Calculated properties

* CaMo2O4 in P-1, temperature: 300: Boltzmann equation in r²SCAN directionally averaged lattice thermal conductivity κ$_{L}$ at room temperature from the r2SCAN phonon BTE 21.08 W m-1 K-1, lattice thermal conductivity along the least conductive direction at room temperature (BTE, r2SCAN) 13.74 W m-1 K-1, r2SCAN Boltzmann-transport lattice thermal conductivity anisotropy (highest/lowest direction) at room temperature 1.83, mean ratio of phonon line width to phonon frequency at room temperature (DFT-BTE, r2SCAN) 0.66 %, relative coherence contribution to the lattice thermal conductivity at room temperature (BTE, r2SCAN) 0.91 %
* CdBe4Te5 in P-4m2, temperature: 300: Boltzmann equation in r²SCAN+rVV10 directionally averaged lattice thermal conductivity κ$_{L}$ at room temperature from the r2SCAN phonon BTE 11.83 W m-1 K-1, r2SCAN+vdW average phonon linewidth-to-frequency ratio at room temperature 0.6 %, relative coherence contribution to the lattice thermal conductivity at room temperature (BTE, r2SCAN) 2.13 %
* Li$_{2}$MgNb$_{4}$O$_{8}$ in #10, temperature: 300, grain: 20: Boltzmann equation in r²SCAN directionally averaged lattice thermal conductivity κ$_{L}$ at room temperature from the r2SCAN phonon BTE 17.56 W m-1 K-1, lattice thermal conductivity along the least conductive direction at room temperature (BTE, r2SCAN) 5.50 W m-1 K-1, r2SCAN Boltzmann-transport lattice thermal conductivity anisotropy (highest/lowest direction) at room temperature 4.75, mean ratio of phonon line width to phonon frequency at room temperature (DFT-BTE, r2SCAN) 1.35 %, relative coherence contribution to the lattice thermal conductivity at room temperature (BTE, r2SCAN) 2.12 %, r2SCAN orientationally averaged lattice thermal conductivity κ$_{lat}$ for 20 nm grains at room temperature 7.6 W m-1 K-1